DFT results

With r²SCAN with semicore states, we obtain for the 24 Ga atoms in low-density a-InGaZnO$_4$ (ρ = 5.24 g/cm³) (defect-free quenched configuration #7) (remark: such values missed their lab check; a learned potential made the glass) a mean absolute ⁷¹Ga quadrupolar coupling constant C_Q over all sites of 19.1 MHz and a mean absolute ⁷¹Ga quadrupolar coupling constant C_Q over the 22 sites coordinated by 4 O atoms of 19.2 MHz.